ordered CsKCdTe1.5Se0.5 (C2)
functional: DFT-r2SCAN
⟨d⟩ from the K site to its 8 NNs: 3.317 Å